First-principles data

Calculations on Na6ZrO5 [I4mm] with DFT-r2SCAN yield a splitting of the top two valence bands of 0.38 eV.

With DFT-r2SCAN, we obtain for Ca2Cu7Zn3 [P2/m] (remark: metallic, and in good metals electrons carry most of the heat) a bulk-to-shear modulus ratio of 2.33, a longitudinal acoustic velocity of 4.76 km s⁻¹, a sound velocity vT (shear mode) of 2.49 km s⁻¹, a mean sound speed of 2.78 km s⁻¹, a characteristic Debye temperature Θ of 333 K and a minimum lattice thermal conductivity κ_min of 0.88 W m-1 K-1.